First-principles data

triclinic AlGaZnTe3Se (P1) by r²SCAN and r²SCAN+rVV10 (remark: signs depend on the cell's orientation) -> electronic term of the EO tensor element r63 3.66 pm/V, electronic term of the EO tensor element r41 3.62 pm/V, electronic term of the EO tensor element r52 3.59 pm/V, electronic term of the EO tensor element r23 0.72 pm/V, electronic term of the EO tensor element r42 0.79 pm/V, electronic term of the EO tensor element r43 0.37 pm/V
hexagonal Ru2SrO6 (P63/mcm), at 600 kelvin by r2SCAN meta-GGA -> a-axis lattice thermal conductivity of a single 100 nm grain 3.6 W/(m·K), b-axis lattice thermal conductivity of a single 100 nm grain 3.6 W/(m·K), κ_L along c in a single 100 nm grain 1.9 W/(m·K)
MnCr2S4 (C2/m), at 600 K by r2SCAN meta-GGA -> phonon frequency at which cumulative κ_lat reaches 50% of the total 77 1/cm, phonon frequency at which cumulative κ_lat reaches 90% of the total 189 1/cm
orthorhombic GaCdON (Pca21) by r2SCAN meta-GGA -> n (E ∥ a) 2.402, n (E ∥ b) 2.375, n_c 2.388
Ca2Zn2As3 (C2/m) by HSE06+SOC -> n_i at 600 K 2.4e+16 per cm³, n_i at 900 K 6.4e+17 per cm³
B-type samarium oxide by r2SCAN meta-GGA -> average phonon frequency of the Sm atoms 143 1/cm, average phonon frequency of the O atoms 381 1/cm
orthorhombic GaKH2 (Cmcm) by r²SCAN+SOC -> intrinsic electrical conductivity in the a direction divided by the relaxation time at 900 K 0.00026 ×10¹⁸ per Ω m s, intrinsic electrical conductivity in the b direction divided by the relaxation time at 900 K 0.00037 ×10¹⁸ per Ω m s, c-axis electrical conductivity per relaxation time σ/τ of the undoped material at 900 K 0.0069 ×10¹⁸ per Ω m s
orthorhombic Sn2Sr5P6 (Pbam) by r²SCAN+rVV10 -> 1D u_rms(Sr) at 0 K 0.044 angstrom, 1D u_rms(Sn) at 0 K 0.037 angstrom, 1D u_rms(P) at 0 K 0.053 angstrom